Calculated properties

formula  system  method  remark  result
S on Si's site near the interface of SiO2 on Si(001) (model 3)  Si side of interface 1, d = 3.7 Å  HISS  one site in one model; one charge is only metastable; the same calculation in HSE06 missed its lab check  transition level above valence band of Si (+2/+1) -0.02 eV
O vacancy near the interface in HfO2/SiO2/Si(001)  0.1 Å into the amorphous HfO2 from interface 3, the second SiO2/HfO2 interface, bonded to 2 hafnium and 1 silicon atoms  HISS  one site in one model; one charge is only metastable; the same calculation in HSE06 missed its lab check  transition level above valence band of Si (+1/0) -0.83 eV
As_Si at the N_2O≡Si• dangling-bond site near the Si4O5N2/Si(001) interface  depth in a-Si4O5N2 = 1.9 Å, relative to interface 1  HISS  one site in one model; one charge is only metastable; the same calculation in HSE06 missed its lab check  transition level above valence band of Si (0/-1) 2.47 eV
O vacancy near the interface in ZrO2/SiO2/Si(001)  d = 0.8 Å into a-SiO2 from the second SiO2–ZrO2 interface (#3), site coordinated by 1 Si and 2 Zr  HSE06  one site in one model; a metastable level; a nearby site is lower; a lower state of another sort isn't counted; this method missed its lab check  transition level above valence band of Si (+1/0) 0.34 eV; transition level below conduction band of Si (+1/0) 0.79 eV; transition level above valence band of amorphous ZrO2 (+1/0) 3.63 eV; transition level below conduction band of amorphous ZrO2 (+1/0) 1.43 eV; transition level above valence band of amorphous SiO2 (+1/0) 4.17 eV; transition level below conduction band of amorphous SiO2 (+1/0) 3.30 eV
interstitial O near the interface of Hf0.5Zr0.5O2/SiO2 on Si(001)  0.7 Å into the amorphous SiO2 from interface 2, the first interface of SiO2 with Hf0.5Zr0.5O2, bonded to 1 Hf + 2 Zr at charge 0, bonded to 1 Hf + 2 Si at charge -2  HSE06  one site in one model; one charge is only metastable; its depth differs with its charge; this method missed its lab check  transition level above valence band of Si (-1/-2) -2.81 eV; transition level below conduction band of Si (-1/-2) 3.94 eV; transition level above valence band of amorphous SiO2 (-1/-2) 0.66 eV; transition level below conduction band of amorphous SiO2 (-1/-2) 6.81 eV; transition level above valence band of amorphous Hf0.5Zr0.5O2 (-1/-2) 0.31 eV; transition level below conduction band of amorphous Hf0.5Zr0.5O2 (-1/-2) 5.00 eV
N vacancy near the Si3N4-on-Si(001) interface after H addition to the defect  depth in a-Si3N4 = 0.3 Å, relative to interface 1  HISS  one site in one model; a metastable level in HSE06; the defect moves or rebonds away from this site; includes a wider rearrangement of the stack; its depth differs with its charge; the same calculation in HSE06 missed its lab check  transition level above valence band of Si (+1/0) 0.96 eV